Calculated properties

## dimanganese nitride [P63/mmc]
HISS results
single-crystal elastic constant C33: 760.4 GPa
single-crystal elastic constant C44: 186.8 GPa
ν_H: 0.199
longitudinal wave speed c_L in a polycrystal: 8.377 km/s
S-wave velocity of the polycrystalline material: 5.138 km/s
Debye temperature (elastic): 824.4 K

## SrRu2Se6 [P-31m]
DFT-r2SCAN results
single-crystal elastic constant C33: 88.84 GPa
single-crystal elastic constant C44: 47.69 GPa
ν_H: 0.293
longitudinal wave speed c_L in a polycrystal: 4.526 km/s
S-wave velocity of the polycrystalline material: 2.449 km/s
Debye temperature (elastic): 286.8 K

## YSc2AlC [P4/mmm]
DFT-PBEsol results
single-crystal elastic constant C33: 222.3 GPa
single-crystal elastic constant C44: 67.92 GPa
ν_H: 0.187
longitudinal wave speed c_L in a polycrystal: 7.346 km/s
S-wave velocity of the polycrystalline material: 4.559 km/s
Debye temperature (elastic): 556.5 K

## K2NiH4 [I4/mmm]
DFT-r2SCAN results
single-crystal elastic constant C33: 35.96 GPa
single-crystal elastic constant C44: 8.41 GPa
ν_H: 0.283
longitudinal wave speed c_L in a polycrystal: 3.902 km/s
S-wave velocity of the polycrystalline material: 2.146 km/s
Debye temperature (elastic): 276.1 K

## bismuth selenide bromide [P63mc]
rev-vdW-DF2 results
single-crystal elastic constant C33: 25.09 GPa
single-crystal elastic constant C44: 9.58 GPa
ν_H: 0.268

## SbGaN2 [P-3m1], using the AlGaN2 cell parameters
DFT-PBEsol results
single-crystal elastic constant C33: 703.6 GPa
single-crystal elastic constant C44: 162.5 GPa
ν_H: 0.394
longitudinal wave speed c_L in a polycrystal: 8.552 km/s
S-wave velocity of the polycrystalline material: 3.572 km/s
Debye temperature (elastic): 581.7 K

## Pt2Pb5 [R-3m]
DFT-HSE06 results
single-crystal elastic constant C33: 76.64 GPa
single-crystal elastic constant C44: 26.80 GPa
ν_H: 0.370
longitudinal wave speed c_L in a polycrystal: 2.700 km/s
S-wave velocity of the polycrystalline material: 1.225 km/s
Debye temperature (elastic): 137.5 K

## Cd5MgSe4Te2 [P3m1]
DFT-r2SCAN results
single-crystal elastic constant C33: 76.55 GPa
single-crystal elastic constant C44: 12.50 GPa
ν_H: 0.358
longitudinal wave speed c_L in a polycrystal: 3.554 km/s
S-wave velocity of the polycrystalline material: 1.670 km/s
Debye temperature (elastic): 179.1 K

## HfZrNbSb [I4/mmm]
DFT-PBEsol results
single-crystal elastic constant C33: 231.3 GPa
single-crystal elastic constant C44: 69.74 GPa
ν_H: 0.281
longitudinal wave speed c_L in a polycrystal: 4.745 km/s
S-wave velocity of the polycrystalline material: 2.618 km/s
Debye temperature (elastic): 318.7 K

## NiAu7 [I4/mmm]
DFT-PBEsol results
single-crystal elastic constant C33: 206.3 GPa
single-crystal elastic constant C44: 37.08 GPa
ν_H: 0.421
longitudinal wave speed c_L in a polycrystal: 3.457 km/s
S-wave velocity of the polycrystalline material: 1.276 km/s
Debye temperature (elastic): 170.3 K

## Mg2PbH6 [P-31m]
DFT-HSE06 results
single-crystal elastic constant C33: 54.17 GPa
single-crystal elastic constant C44: 30.09 GPa
ν_H: 0.277
longitudinal wave speed c_L in a polycrystal: 4.334 km/s
S-wave velocity of the polycrystalline material: 2.407 km/s
Debye temperature (elastic): 342.6 K

## TiZnIn [P63/mmc]
HSE12s results
single-crystal elastic constant C33: 205.7 GPa
single-crystal elastic constant C44: 63.13 GPa
ν_H: 0.262
longitudinal wave speed c_L in a polycrystal: 5.049 km/s
S-wave velocity of the polycrystalline material: 2.867 km/s
Debye temperature (elastic): 364.6 K

## LiGeBiSe3 [P3m1]
DFT-HSE06 results
single-crystal elastic constant C33: 53.11 GPa
single-crystal elastic constant C44: 8.50 GPa
ν_H: 0.314
longitudinal wave speed c_L in a polycrystal: 3.178 km/s
S-wave velocity of the polycrystalline material: 1.655 km/s
Debye temperature (elastic): 191.7 K

## Lu2BiO2 [I4/mmm]
DFT-r2SCAN results
single-crystal elastic constant C33: 128.9 GPa
single-crystal elastic constant C44: 21.58 GPa
ν_H: 0.300
longitudinal wave speed c_L in a polycrystal: 3.550 km/s
S-wave velocity of the polycrystalline material: 1.896 km/s
Debye temperature (elastic): 236.3 K

## UPtSb [P63/mmc]
DFT-PBEsol results
single-crystal elastic constant C33: 246.6 GPa
single-crystal elastic constant C44: 62.49 GPa
largest local magnetic moment (spin contribution): 1.853 Bohr magnetons
ν_H: 0.393

## HfNbSe3Te [P3m1]
rVV10 results
single-crystal elastic constant C33: 47.88 GPa
single-crystal elastic constant C44: 13.12 GPa
ν_H: 0.235

## BaPt3Cu2 [P6/mmm]
DFT (LDA) results
single-crystal elastic constant C33: 266.5 GPa
single-crystal elastic constant C44: 66.90 GPa
ν_H: 0.310
longitudinal wave speed c_L in a polycrystal: 4.303 km/s
S-wave velocity of the polycrystalline material: 2.256 km/s
Debye temperature (elastic): 291.4 K

## Ta3Mo4 [I4/mmm]
DFT-PBEsol results
single-crystal elastic constant C33: 430.4 GPa
single-crystal elastic constant C44: 82.65 GPa
ν_H: 0.320
longitudinal wave speed c_L in a polycrystal: 5.357 km/s
S-wave velocity of the polycrystalline material: 2.754 km/s
Debye temperature (elastic): 363.0 K

## Hf6Sn2As [P-62m]
DFT-PBEsol results
single-crystal elastic constant C33: 160.6 GPa
single-crystal elastic constant C44: 80.43 GPa
ν_H: 0.305
longitudinal wave speed c_L in a polycrystal: 4.133 km/s
S-wave velocity of the polycrystalline material: 2.188 km/s
Debye temperature (elastic): 266.0 K

## magnesium orthogermanate [I-42d]
DFT-r2SCAN results
single-crystal elastic constant C33: 150.0 GPa
single-crystal elastic constant C44: 66.38 GPa
ν_H: 0.326

## HfW2 [P63/mmc]
DFT-HSE06 results
single-crystal elastic constant C33: 378.0 GPa
single-crystal elastic constant C44: 87.71 GPa
ν_H: 0.308
longitudinal wave speed c_L in a polycrystal: 4.748 km/s
S-wave velocity of the polycrystalline material: 2.502 km/s
Debye temperature (elastic): 316.6 K

## La4In2O [I4/mmm]
DFT-HSE06 results
single-crystal elastic constant C33: 80.73 GPa
single-crystal elastic constant C44: 21.17 GPa
ν_H: 0.280
longitudinal wave speed c_L in a polycrystal: 3.895 km/s
S-wave velocity of the polycrystalline material: 2.152 km/s
Debye temperature (elastic): 229.2 K

## Pt5AgSi [P4/mmm]
optB88-vdW results
single-crystal elastic constant C33: 242.2 GPa
single-crystal elastic constant C44: 51.50 GPa
ν_H: 0.375
longitudinal wave speed c_L in a polycrystal: 4.002 km/s
S-wave velocity of the polycrystalline material: 1.789 km/s
Debye temperature (elastic): 237.7 K

## Hf2V3Rh [R-3m]
DFT-PBEsol results
single-crystal elastic constant C33: 286.7 GPa
single-crystal elastic constant C44: 79.17 GPa
ν_H: 0.337
longitudinal wave speed c_L in a polycrystal: 5.078 km/s
S-wave velocity of the polycrystalline material: 2.517 km/s
Debye temperature (elastic): 335.6 K

## Sc4RuIr [I422], at 4 GPa
HSEsol results
single-crystal elastic constant C33: 252.0 GPa
single-crystal elastic constant C44: 14.74 GPa
ν_H: 0.377
longitudinal wave speed c_L in a polycrystal: 5.000 km/s
S-wave velocity of the polycrystalline material: 2.220 km/s
Debye temperature (elastic): 280.2 K

## Pt2Ni3In4 [P3m1]
DFT-r2SCAN results
single-crystal elastic constant C33: 221.4 GPa
single-crystal elastic constant C44: 43.45 GPa
ν_H: 0.361
longitudinal wave speed c_L in a polycrystal: 4.026 km/s
S-wave velocity of the polycrystalline material: 1.877 km/s
Debye temperature (elastic): 242.4 K

## Sc4PtAg3 [P4/mmm]
DFT-PBEsol results
single-crystal elastic constant C33: 126.2 GPa
single-crystal elastic constant C44: 49.10 GPa
ν_H: 0.350
longitudinal wave speed c_L in a polycrystal: 4.400 km/s
S-wave velocity of the polycrystalline material: 2.112 km/s
Debye temperature (elastic): 265.9 K

## CoReAs2 [P63/mmc]
DFT-HSE06 results
single-crystal elastic constant C33: 294.1 GPa
single-crystal elastic constant C44: 151.7 GPa
ν_H: 0.350

## Ge4Sn2STe5 [P3m1]
DFT-PBEsol results
single-crystal elastic constant C33: 53.69 GPa
single-crystal elastic constant C44: 38.32 GPa
ν_H: 0.220
longitudinal wave speed c_L in a polycrystal: 3.644 km/s
S-wave velocity of the polycrystalline material: 2.183 km/s
Debye temperature (elastic): 241.1 K

## Ru3Mo3Ni2 [P4mm]
DFT-r2SCAN results
single-crystal elastic constant C33: 397.5 GPa
single-crystal elastic constant C44: 155.5 GPa
ν_H: 0.297
longitudinal wave speed c_L in a polycrystal: 6.359 km/s
S-wave velocity of the polycrystalline material: 3.418 km/s
Debye temperature (elastic): 476.3 K

## Ti8Fe6IrPt [I4/mmm]
DFT-PBEsol results
single-crystal elastic constant C33: 311.6 GPa
single-crystal elastic constant C44: 67.25 GPa
ν_H: 0.334
longitudinal wave speed c_L in a polycrystal: 6.037 km/s
S-wave velocity of the polycrystalline material: 3.013 km/s
Debye temperature (elastic): 427.6 K

## LaAuGa2Al4 [P4/mmm]
DFT-r2SCAN results
single-crystal elastic constant C33: 150.0 GPa
single-crystal elastic constant C44: 62.45 GPa
ν_H: 0.283
longitudinal wave speed c_L in a polycrystal: 4.947 km/s
S-wave velocity of the polycrystalline material: 2.723 km/s
Debye temperature (elastic): 335.4 K